DFT results

According to PBE0, the point defect P_As (site 1 of 2) in In2Al2AsSb3 (Pm, no. 6) (site fraction 1/4) has a theoretical largest spacing between adjacent energy levels near the Fermi level of 1.699 eV and a theoretical HOMO-LUMO gap of 1.699 eV. At the r2SCAN meta-GGA level, a neutral Mo vacancy (site 1 of 2) in Ta2Mo2AsP3 (Cm) (24-atom cell, from the pure elements) shows a ΔEf of 2.4 eV.